Relaxed structures from a DFT study of Zr at the coincidence interface of Rh(111) with N-terminated TiN(111)

They can include metastable forms and reference structures, such as a clean host or a free molecule. Learned potentials proposed many of the starting structures, and made any amorphous part.

A periodic cell (N52Rh95Ti39Zr), relaxed in r2SCAN with the first 42 atoms held:
187
Lattice="10.7495 0 0 -5.3747 9.3093 0 -5.3747 3.1031 21.6533" pbc="T T T"
Ti 5.374 3.112 17.783
Ti -2.484 3.81 17.783
Ti 0.38 4.551 17.793
Ti 3.301 5.223 17.793
Ti -4.519 5.936 17.786
Ti -1.626 6.723 17.834
Ti 1.259 7.416 17.793
Ti -6.606 8.067 17.834
Ti -0.823 9.596 17.786
Ti -8.7 10.267 17.783
Ti -5.842 10.967 17.786
Ti -2.952 11.709 17.834
Ti -3.728 8.833 17.927
N 0.761 2.892 18.72
N 3.7 3.566 18.724
N -1.254 5.034 18.724
N 1.647 5.73 18.673
N -6.202 6.382 18.72
N -0.368 7.916 18.72
N 2.494 8.59 18.724
N -3.282 7.118 18.843
N -5.437 9.304 18.843
N -2.466 10.077 18.843
N -4.146 4.289 18.853
N 0.416 10.743 18.853
N -7.455 11.467 18.853
Rh -2.357 3.338 20.601
Rh 0.396 3.372 20.629
Rh 3.08 3.438 20.626
Rh -5.03 3.458 20.601
Rh -1.055 5.634 20.626
Rh -6.436 5.826 20.629
Rh -3.788 5.757 20.551
Rh -2.447 7.959 20.623
Rh 0.23 7.992 20.629
Rh -7.835 8.117 20.626
Rh -5.126 8.16 20.623
Rh -1.035 10.319 20.551
Rh -9.172 10.393 20.601
Rh -6.362 10.422 20.551
Rh -3.612 10.38 20.623
Rh 1.647 5.73 20.652
Rh 3.002 1.815 1.134
Rh 0.316 1.85 1.134
Rh 4.347 4.13 1.148
Rh 1.64 4.152 1.143
Rh -2.37 6.523 1.135
Rh 0.334 6.537 1.132
Rh 3.049 6.473 1.129
Rh 5.706 6.48 1.135
Rh -1.001 8.832 1.135
Rh 4.389 8.821 1.132
Rh 5.712 1.835 1.155
Rh 8.393 1.849 1.156
Rh -1.034 4.201 1.154
Rh 7.042 4.167 1.155
Rh -3.702 8.824 1.156
Rh 1.712 8.831 1.152
Rh -0.992 1.052 3.325
Rh 1.695 1.057 3.322
Rh 4.38 1.057 3.328
Rh 7.071 1.054 3.347
Rh -2.332 3.392 3.335
Rh 0.355 3.388 3.325
Rh 3.04 3.384 3.332
Rh 5.729 3.387 3.335
Rh -3.674 5.719 3.331
Rh -0.988 5.724 3.338
Rh 1.699 5.717 3.326
Rh 4.384 5.715 3.321
Rh -5.021 8.039 3.323
Rh -2.335 8.044 3.327
Rh 0.351 8.041 3.324
Rh 3.043 8.034 3.329
Rh -0.964 2.605 5.494
Rh 1.717 2.602 5.518
Rh 4.399 2.606 5.508
Rh 7.092 2.598 5.54
Rh -2.316 4.928 5.533
Rh 0.373 4.932 5.515
Rh 3.068 4.924 5.514
Rh 5.755 4.926 5.521
Rh -3.655 7.259 5.53
Rh -0.971 7.268 5.533
Rh 1.713 7.251 5.497
Rh 4.403 7.257 5.522
Rh -5.001 9.585 5.525
Rh -2.311 9.592 5.535
Rh 0.374 9.597 5.535
Rh 3.056 9.588 5.532
Rh -2.282 1.786 7.726
Rh 0.42 1.805 7.7
Rh 3.111 1.841 7.728
Rh -0.925 4.118 7.698
Rh -3.597 4.16 7.726
Rh 1.749 4.15 7.697
Rh 4.449 4.167 7.703
Rh -4.973 6.486 7.714
Rh -2.284 6.472 7.721
Rh 0.386 6.475 7.701
Rh 3.065 6.474 7.697
Rh -6.337 8.78 7.691
Rh -3.636 8.808 7.699
Rh -0.971 8.821 7.734
Rh 1.699 8.807 7.728
Rh 5.781 1.835 7.775
Rh 3.032 7.973 9.841
Rh -2.174 3.281 9.856
Rh 0.48 3.31 9.873
Rh 3.167 3.425 9.874
Rh 5.88 3.478 9.905
Rh -0.932 5.61 9.893
Rh -3.582 5.689 9.944
Rh 1.728 5.689 9.856
Rh 4.442 5.752 9.899
Rh -4.979 8.034 9.896
Rh -2.325 7.991 9.904
Rh 0.273 7.985 9.884
Rh -6.218 10.261 9.881
Rh -3.526 10.35 9.912
Rh -0.877 10.449 9.978
Zr 1.832 10.297 10.22
N -3.345 7.18 11.645
N -2.2 2.176 11.677
N -4.215 4.342 11.711
N 2.429 8.66 11.72
N -5.421 9.316 11.661
N -2.541 10.028 11.705
N 0.329 10.711 11.733
N 0.743 2.889 11.804
N 3.629 3.559 11.814
N -1.299 5.068 11.786
N 1.623 5.757 11.833
N 4.507 6.456 11.778
N -0.444 7.897 11.788
Ti 4.063 1.879 12.748
Ti -0.931 3.377 12.674
Ti 1.992 4.068 12.715
Ti 4.868 4.776 12.692
Ti -2.98 5.529 12.736
Ti -0.048 6.23 12.716
Ti 2.865 6.978 12.707
Ti -5.006 7.668 12.735
Ti -2.127 8.349 12.732
Ti -7.03 9.823 12.72
Ti -4.179 10.521 12.72
Ti 6.934 2.691 12.766
Ti 0.767 9.051 12.796
N -2.529 3.834 14.036
N -6.65 8.14 14.045
N 2.025 10.285 14.048
N -5.832 10.986 14.048
N 2.428 2.39 14.071
N 5.321 3.12 14.054
N 0.365 4.542 14.072
N 3.267 5.275 14.073
N -4.585 5.993 14.055
N -1.7 6.701 14.066
N 1.205 7.412 14.079
N -3.761 8.842 14.057
N -0.88 9.559 14.072
Ti 1.622 5.751 15.25
Ti -7.491 11.471 15.247
Ti 0.773 2.86 15.257
Ti 3.699 3.567 15.26
Ti -4.175 4.307 15.255
Ti -1.305 5.024 15.251
Ti -6.215 6.453 15.256
Ti -3.338 7.186 15.29
Ti -0.456 7.901 15.274
Ti 2.469 8.635 15.26
Ti -5.4 9.307 15.278
Ti -2.529 10.023 15.286
Ti 0.392 10.756 15.268
N 2.033 4.063 16.429
N -0.029 6.214 16.435
N 2.874 6.929 16.432
N -3.746 2.636 16.472
N -0.86 3.345 16.454
N 4.938 4.781 16.456
N -2.922 5.493 16.47
N -4.979 7.652 16.495
N -2.104 8.364 16.503
N 0.804 9.086 16.461
N -7.054 9.803 16.47
N -4.161 10.503 16.493
N -1.264 11.228 16.473

A periodic cell (N52Rh95Ti39Zr), relaxed in r2SCAN with the first 42 atoms held:
187
Lattice="10.7495 0 0 -5.3747 9.3093 0 -5.3747 3.1031 21.6533" pbc="T T T"
Ti 5.374 3.112 17.783
Ti -2.484 3.81 17.783
Ti 0.38 4.551 17.793
Ti 3.301 5.223 17.793
Ti -4.519 5.936 17.786
Ti -1.626 6.723 17.834
Ti 1.259 7.416 17.793
Ti -6.606 8.067 17.834
Ti -0.823 9.596 17.786
Ti -8.7 10.267 17.783
Ti -5.842 10.967 17.786
Ti -2.952 11.709 17.834
Ti -3.728 8.833 17.927
N 0.761 2.892 18.72
N 3.7 3.566 18.724
N -1.254 5.034 18.724
N 1.647 5.73 18.673
N -6.202 6.382 18.72
N -0.368 7.916 18.72
N 2.494 8.59 18.724
N -3.282 7.118 18.843
N -5.437 9.304 18.843
N -2.466 10.077 18.843
N -4.146 4.289 18.853
N 0.416 10.743 18.853
N -7.455 11.467 18.853
Rh -2.357 3.338 20.601
Rh 0.396 3.372 20.629
Rh 3.08 3.438 20.626
Rh -5.03 3.458 20.601
Rh -1.055 5.634 20.626
Rh -6.436 5.826 20.629
Rh -3.788 5.757 20.551
Rh -2.447 7.959 20.623
Rh 0.23 7.992 20.629
Rh -7.835 8.117 20.626
Rh -5.126 8.16 20.623
Rh -1.035 10.319 20.551
Rh -9.172 10.393 20.601
Rh -6.362 10.422 20.551
Rh -3.612 10.38 20.623
Rh 1.647 5.73 20.652
Rh 0.295 1.84 1.135
Rh 2.982 1.806 1.135
Rh 1.617 4.141 1.13
Rh -2.392 6.513 1.134
Rh 0.313 6.527 1.129
Rh 3.03 6.46 1.129
Rh 5.685 6.47 1.135
Rh -1.021 8.823 1.133
Rh 1.692 8.818 1.149
Rh 4.371 8.811 1.133
Rh 5.692 1.824 1.163
Rh 8.373 1.838 1.156
Rh 4.328 4.118 1.152
Rh -1.058 4.19 1.152
Rh 7.022 4.155 1.156
Rh -3.723 8.814 1.157
Rh -1.023 1.035 3.326
Rh 1.654 1.04 3.324
Rh 4.341 1.038 3.328
Rh 7.04 1.034 3.338
Rh -2.363 3.372 3.34
Rh 0.32 3.371 3.326
Rh 2.993 3.369 3.336
Rh 5.686 3.369 3.34
Rh -3.709 5.701 3.327
Rh -1.022 5.701 3.336
Rh 1.659 5.695 3.325
Rh 4.342 5.697 3.317
Rh -5.057 8.021 3.33
Rh -2.372 8.023 3.319
Rh 0.317 8.016 3.318
Rh 3.008 8.013 3.331
Rh -1.027 2.564 5.524
Rh 1.66 2.566 5.527
Rh 4.354 2.568 5.528
Rh 7.04 2.571 5.53
Rh -2.37 4.9 5.529
Rh 0.317 4.901 5.518
Rh 3.013 4.9 5.516
Rh 5.7 4.886 5.492
Rh -3.708 7.232 5.53
Rh -1.024 7.243 5.521
Rh 1.666 7.241 5.516
Rh 4.359 7.233 5.525
Rh -5.053 9.549 5.538
Rh -2.357 9.565 5.506
Rh 0.319 9.566 5.517
Rh 2.999 9.567 5.51
Rh 8.409 1.732 7.741
Rh 0.344 1.752 7.724
Rh 3.009 1.799 7.715
Rh 5.678 1.803 7.725
Rh -0.999 4.082 7.71
Rh 1.672 4.116 7.703
Rh 4.368 4.146 7.697
Rh 7.088 4.11 7.711
Rh -2.361 6.428 7.711
Rh 0.319 6.441 7.7
Rh 3.007 6.45 7.691
Rh 5.71 6.436 7.692
Rh 4.362 8.747 7.737
Rh -3.714 8.752 7.722
Rh -1.057 8.77 7.72
Rh 1.638 8.763 7.699
Rh 4.344 5.693 9.847
Rh -2.287 3.208 9.915
Rh 0.396 3.278 9.887
Rh 3.074 3.383 9.891
Rh 5.767 3.394 9.863
Rh -3.62 5.565 9.932
Rh -0.996 5.572 9.877
Rh 1.663 5.664 9.859
Rh -2.368 7.932 9.881
Rh 0.25 7.964 9.897
Rh 2.9 8.013 9.888
Rh -3.614 10.316 9.917
Rh 1.58 10.307 9.88
Rh -1.011 10.39 9.949
Rh -6.367 10.227 9.957
Zr -5.035 7.903 10.137
N -2.05 2.202 11.721
N -4.179 4.385 11.659
N 4.607 6.535 11.739
N -3.399 7.241 11.651
N -5.406 9.347 11.742
N -2.522 10.057 11.69
N 0.378 10.726 11.672
N 0.785 2.896 11.81
N 3.661 3.584 11.795
N -1.27 5.109 11.8
N 1.649 5.76 11.838
N -0.425 7.918 11.786
N 2.524 8.607 11.781
Ti 6.996 2.675 12.608
Ti 4.108 1.898 12.72
Ti -0.866 3.43 12.694
Ti 2.031 4.076 12.723
Ti 4.911 4.8 12.666
Ti -2.947 5.56 12.732
Ti -0.011 6.265 12.721
Ti 2.915 6.953 12.705
Ti -2.092 8.379 12.731
Ti 0.851 9.092 12.683
Ti -7.023 9.859 12.746
Ti -4.148 10.543 12.75
Ti -4.976 7.677 12.938
N 5.366 3.131 14.012
N -2.506 3.849 14.023
N -0.849 9.577 14.048
N 2.043 10.299 14.025
N 2.465 2.406 14.069
N 0.394 4.562 14.084
N 3.306 5.282 14.066
N -4.558 5.993 14.069
N -1.683 6.722 14.059
N 1.23 7.428 14.072
N -6.631 8.147 14.091
N -3.728 8.867 14.09
N -5.802 11.002 14.073
Ti -2.101 2.194 15.241
Ti -4.161 4.323 15.222
Ti 0.415 10.766 15.23
Ti 0.794 2.88 15.27
Ti 3.716 3.572 15.253
Ti -1.279 5.049 15.258
Ti 1.642 5.753 15.253
Ti -6.202 6.447 15.28
Ti -3.306 7.2 15.314
Ti -0.427 7.922 15.256
Ti 2.496 8.628 15.252
Ti -5.382 9.328 15.319
Ti -2.513 10.037 15.285
N 2.054 4.071 16.432
N -0.011 6.227 16.432
N 2.883 6.937 16.439
N 0.814 9.1 16.45
N -3.736 2.641 16.458
N -0.852 3.357 16.454
N 4.957 4.775 16.458
N -2.908 5.496 16.471
N -4.964 7.659 16.51
N -2.08 8.374 16.504
N -7.051 9.816 16.471
N -4.145 10.514 16.505
N -1.241 11.235 16.464

A periodic cell (N52Rh95Ti39Zr), relaxed in r2SCAN with the first 42 atoms held:
187
Lattice="10.7495 0 0 -5.3747 9.3093 0 -5.3747 3.1031 21.6533" pbc="T T T"
Ti 5.374 3.112 17.783
Ti -2.484 3.81 17.783
Ti 0.38 4.551 17.793
Ti 3.301 5.223 17.793
Ti -4.519 5.936 17.786
Ti -1.626 6.723 17.834
Ti 1.259 7.416 17.793
Ti -6.606 8.067 17.834
Ti -0.823 9.596 17.786
Ti -8.7 10.267 17.783
Ti -5.842 10.967 17.786
Ti -2.952 11.709 17.834
Ti -3.728 8.833 17.927
N 0.761 2.892 18.72
N 3.7 3.566 18.724
N -1.254 5.034 18.724
N 1.647 5.73 18.673
N -6.202 6.382 18.72
N -0.368 7.916 18.72
N 2.494 8.59 18.724
N -3.282 7.118 18.843
N -5.437 9.304 18.843
N -2.466 10.077 18.843
N -4.146 4.289 18.853
N 0.416 10.743 18.853
N -7.455 11.467 18.853
Rh -2.357 3.338 20.601
Rh 0.396 3.372 20.629
Rh 3.08 3.438 20.626
Rh -5.03 3.458 20.601
Rh -1.055 5.634 20.626
Rh -6.436 5.826 20.629
Rh -3.788 5.757 20.551
Rh -2.447 7.959 20.623
Rh 0.23 7.992 20.629
Rh -7.835 8.117 20.626
Rh -5.126 8.16 20.623
Rh -1.035 10.319 20.551
Rh -9.172 10.393 20.601
Rh -6.362 10.422 20.551
Rh -3.612 10.38 20.623
Rh 1.647 5.73 20.652
Rh 0.288 1.85 1.133
Rh 2.975 1.816 1.134
Rh 4.319 4.131 1.149
Rh 1.61 4.152 1.127
Rh -2.398 6.522 1.132
Rh 0.306 6.537 1.125
Rh 3.024 6.473 1.129
Rh 5.679 6.48 1.135
Rh -1.027 8.834 1.134
Rh 4.363 8.821 1.133
Rh 5.684 1.836 1.154
Rh 8.368 1.848 1.155
Rh -1.065 4.2 1.157
Rh 7.015 4.166 1.153
Rh -3.729 8.825 1.154
Rh 1.687 8.829 1.151
Rh -1.039 1.051 3.329
Rh 1.647 1.056 3.319
Rh 4.329 1.06 3.334
Rh 7.021 1.051 3.334
Rh -2.38 3.387 3.337
Rh 0.309 3.386 3.318
Rh 2.985 3.391 3.328
Rh 5.672 3.391 3.329
Rh -3.723 5.722 3.327
Rh -1.035 5.719 3.327
Rh 1.649 5.716 3.318
Rh 4.333 5.719 3.322
Rh -5.07 8.041 3.324
Rh -2.385 8.046 3.318
Rh 0.306 8.036 3.315
Rh 2.996 8.035 3.337
Rh -1.041 2.596 5.52
Rh 1.631 2.606 5.495
Rh 4.334 2.601 5.523
Rh 7.034 2.612 5.5
Rh -2.383 4.928 5.524
Rh 0.301 4.923 5.508
Rh 2.995 4.928 5.513
Rh 5.688 4.931 5.512
Rh -1.039 7.246 5.489
Rh -3.721 7.262 5.531
Rh 1.646 7.264 5.515
Rh 4.343 7.259 5.528
Rh -5.067 9.586 5.532
Rh -2.383 9.588 5.531
Rh 0.297 9.593 5.516
Rh 2.99 9.592 5.533
Rh 0.329 1.797 7.726
Rh 3.001 1.835 7.727
Rh 5.655 1.847 7.704
Rh 8.367 1.78 7.728
Rh -1.012 4.114 7.705
Rh 1.659 4.145 7.695
Rh 4.351 4.185 7.689
Rh 7.067 4.16 7.706
Rh -2.364 6.458 7.707
Rh 0.301 6.465 7.684
Rh 2.986 6.481 7.703
Rh 5.704 6.503 7.725
Rh -3.719 8.806 7.7
Rh -1.064 8.806 7.716
Rh 1.609 8.801 7.698
Rh 4.324 8.799 7.722
Rh 5.724 3.465 9.817
Rh -2.338 3.257 9.899
Rh 0.381 3.319 9.884
Rh 3.081 3.457 9.859
Rh -1.027 5.602 9.876
Rh 1.65 5.691 9.867
Rh 4.36 5.788 9.892
Rh -2.459 7.926 9.878
Rh 0.235 7.939 9.852
Rh -5.104 8.082 9.909
Rh 2.906 8.059 9.889
Rh -3.682 10.345 9.914
Rh 1.548 10.368 9.867
Rh -3.673 5.622 9.979
Rh -6.454 10.315 9.959
Zr -1.063 10.29 10.116
N -2.033 2.175 11.689
N -4.167 4.35 11.678
N -3.309 7.201 11.683
N -5.373 9.319 11.661
N -2.506 10.091 11.742
N 0.367 10.743 11.734
N 0.796 2.877 11.798
N 3.676 3.516 11.799
N -1.252 5.099 11.797
N 1.645 5.746 11.838
N 4.545 6.442 11.783
N -0.414 7.952 11.777
N 2.523 8.59 11.791
Ti 7.026 2.655 12.625
Ti -0.851 3.413 12.686
Ti 2.039 4.058 12.706
Ti 4.918 4.753 12.668
Ti -2.934 5.546 12.738
Ti -0.009 6.266 12.717
Ti 2.912 6.931 12.726
Ti -4.975 7.668 12.736
Ti -2.084 8.364 12.736
Ti 0.874 9.088 12.695
Ti -6.995 9.823 12.729
Ti -4.14 10.519 12.758
Ti 4.105 1.924 12.917
N 5.378 3.124 14.044
N -2.492 3.833 14.023
N 2.059 10.287 14.03
N 2.455 2.397 14.094
N 0.4 4.556 14.078
N 3.301 5.26 14.079
N -4.552 5.99 14.053
N -1.673 6.711 14.064
N 1.232 7.421 14.077
N -6.61 8.131 14.063
N -3.732 8.847 14.07
N -0.842 9.553 14.084
N -5.801 10.987 14.062
Ti -4.157 4.288 15.229
Ti -7.456 11.481 15.239
Ti 0.809 2.862 15.259
Ti 3.716 3.579 15.282
Ti -1.279 5.034 15.258
Ti 1.642 5.744 15.254
Ti -6.184 6.447 15.258
Ti -3.313 7.185 15.293
Ti -0.427 7.923 15.26
Ti 2.498 8.619 15.26
Ti -5.378 9.303 15.294
Ti -2.511 10.026 15.316
Ti 0.431 10.752 15.262
N 2.051 4.068 16.44
N -0.01 6.216 16.432
N 2.891 6.93 16.433
N -3.724 2.636 16.468
N -0.849 3.349 16.452
N 4.964 4.779 16.46
N -2.904 5.492 16.466
N -4.964 7.65 16.499
N -2.086 8.362 16.506
N 0.825 9.087 16.46
N -7.04 9.804 16.467
N -4.148 10.501 16.506
N -1.24 11.227 16.477

A periodic cell (N52Rh95Ti39Zr), relaxed in r2SCAN with the first 42 atoms held:
187
Lattice="10.7495 0 0 -5.3747 9.3093 0 -5.3747 3.1031 21.6533" pbc="T T T"
Ti 5.374 3.112 17.783
Ti -2.484 3.81 17.783
Ti 0.38 4.551 17.793
Ti 3.301 5.223 17.793
Ti -4.519 5.936 17.786
Ti -1.626 6.723 17.834
Ti 1.259 7.416 17.793
Ti -6.606 8.067 17.834
Ti -0.823 9.596 17.786
Ti -8.7 10.267 17.783
Ti -5.842 10.967 17.786
Ti -2.952 11.709 17.834
Ti -3.728 8.833 17.927
N 0.761 2.892 18.72
N 3.7 3.566 18.724
N -1.254 5.034 18.724
N 1.647 5.73 18.673
N -6.202 6.382 18.72
N -0.368 7.916 18.72
N 2.494 8.59 18.724
N -3.282 7.118 18.843
N -5.437 9.304 18.843
N -2.466 10.077 18.843
N -4.146 4.289 18.853
N 0.416 10.743 18.853
N -7.455 11.467 18.853
Rh -2.357 3.338 20.601
Rh 0.396 3.372 20.629
Rh 3.08 3.438 20.626
Rh -5.03 3.458 20.601
Rh -1.055 5.634 20.626
Rh -6.436 5.826 20.629
Rh -3.788 5.757 20.551
Rh -2.447 7.959 20.623
Rh 0.23 7.992 20.629
Rh -7.835 8.117 20.626
Rh -5.126 8.16 20.623
Rh -1.035 10.319 20.551
Rh -9.172 10.393 20.601
Rh -6.362 10.422 20.551
Rh -3.612 10.38 20.623
Rh 1.647 5.73 20.652
Rh 3.009 1.825 1.13
Rh 0.325 1.861 1.14
Rh 4.355 4.139 1.148
Rh -1.028 4.212 1.149
Rh 1.646 4.163 1.123
Rh -2.364 6.533 1.131
Rh 0.342 6.549 1.13
Rh 3.059 6.483 1.128
Rh 5.713 6.488 1.135
Rh -0.993 8.841 1.134
Rh 1.72 8.84 1.149
Rh 4.398 8.832 1.132
Rh 5.718 1.845 1.153
Rh 8.402 1.858 1.153
Rh 7.05 4.175 1.155
Rh -3.695 8.834 1.152
Rh -0.975 1.072 3.324
Rh 1.711 1.075 3.316
Rh 4.393 1.079 3.323
Rh 7.085 1.074 3.328
Rh -2.315 3.411 3.335
Rh 0.372 3.411 3.313
Rh 3.048 3.409 3.324
Rh 5.737 3.409 3.336
Rh -3.66 5.736 3.329
Rh -0.976 5.742 3.331
Rh 1.711 5.732 3.317
Rh 4.395 5.733 3.321
Rh 3.056 8.05 3.329
Rh -5.006 8.055 3.321
Rh -2.319 8.057 3.317
Rh 0.366 8.055 3.327
Rh -0.952 2.625 5.511
Rh 1.732 2.625 5.508
Rh 4.424 2.626 5.518
Rh 7.112 2.631 5.518
Rh 0.388 4.941 5.488
Rh -2.294 4.96 5.535
Rh 3.081 4.957 5.513
Rh 5.776 4.958 5.519
Rh -3.63 7.288 5.531
Rh -0.949 7.293 5.534
Rh 1.732 7.289 5.511
Rh 4.429 7.286 5.523
Rh -4.971 9.609 5.522
Rh -2.307 9.618 5.497
Rh 0.388 9.617 5.51
Rh 3.097 9.623 5.494
Rh -2.24 1.829 7.699
Rh 0.449 1.83 7.705
Rh 3.123 1.865 7.707
Rh 5.784 1.895 7.692
Rh -3.568 4.211 7.733
Rh -0.894 4.158 7.703
Rh 1.767 4.18 7.687
Rh 4.461 4.211 7.702
Rh -4.946 6.531 7.721
Rh -2.249 6.507 7.722
Rh 0.413 6.514 7.714
Rh 3.091 6.512 7.689
Rh -6.294 8.816 7.701
Rh -3.589 8.835 7.701
Rh -0.924 8.838 7.75
Rh 1.741 8.846 7.665
Rh 1.786 5.688 9.838
Rh 3.094 8.087 9.85
Rh 1.747 10.46 9.773
Rh -2.161 3.291 9.932
Rh 0.505 3.338 9.872
Rh 3.185 3.445 9.883
Rh 5.894 3.51 9.906
Rh -0.925 5.628 9.882
Rh -3.562 5.758 9.949
Rh 4.465 5.808 9.881
Rh -2.254 8.025 9.883
Rh -4.949 8.113 9.931
Rh -6.278 10.32 9.903
Rh -3.484 10.369 9.916
Rh -0.835 10.498 9.905
Zr 0.475 8.039 10.082
N -2.111 2.169 11.704
N -4.222 4.318 11.704
N -3.347 7.162 11.657
N 2.323 8.555 11.724
N -5.443 9.295 11.655
N -2.574 9.993 11.731
N 0.314 10.636 11.697
N 0.745 2.884 11.804
N 3.618 3.541 11.816
N -1.299 5.07 11.79
N 1.572 5.747 11.831
N 4.503 6.42 11.787
N -0.484 7.889 11.915
Ti 6.928 2.598 12.595
Ti 4.046 1.847 12.716
Ti -0.92 3.38 12.694
Ti 1.986 4.056 12.725
Ti 4.872 4.738 12.699
Ti -2.991 5.504 12.736
Ti 2.853 6.919 12.696
Ti -5.027 7.639 12.736
Ti -7.092 9.785 12.663
Ti -4.212 10.509 12.718
Ti -0.073 6.207 12.782
Ti -2.167 8.336 12.777
Ti 0.781 9.073 12.898
N 5.332 3.094 14.035
N -2.535 3.82 14.033
N -6.667 8.118 14.04
N 2.027 10.28 14.035
N -5.844 10.96 14.043
N 2.419 2.378 14.072
N 0.356 4.53 14.092
N 3.26 5.248 14.076
N -4.591 5.972 14.053
N -1.72 6.682 14.097
N 1.203 7.391 14.109
N -3.785 8.826 14.069
N -0.898 9.556 14.093
Ti -4.176 4.283 15.237
Ti -7.506 11.452 15.222
Ti 0.765 2.851 15.262
Ti 3.681 3.554 15.26
Ti -1.305 5.014 15.274
Ti 1.62 5.747 15.259
Ti -6.221 6.428 15.256
Ti -3.352 7.166 15.301
Ti -0.469 7.895 15.303
Ti 2.474 8.602 15.27
Ti -5.411 9.296 15.276
Ti -2.534 10.019 15.289
Ti 0.383 10.758 15.263
N 2.034 4.046 16.434
N -0.035 6.206 16.446
N 2.876 6.92 16.441
N -3.748 2.629 16.468
N -0.867 3.334 16.453
N 4.938 4.766 16.451
N -2.932 5.478 16.471
N -4.988 7.644 16.495
N -2.113 8.358 16.513
N 0.802 9.083 16.463
N -7.059 9.796 16.468
N -4.172 10.494 16.495
N -1.267 11.224 16.473
